formula  space group  case  functional  CBM effective mass [m_e]
CdZn<sub>2</sub>S<sub>2</sub>Te  Imm2, No. 44  in the unit cell of MgZn<sub>2</sub>S<sub>2</sub>Te  DFT-PBE  0.11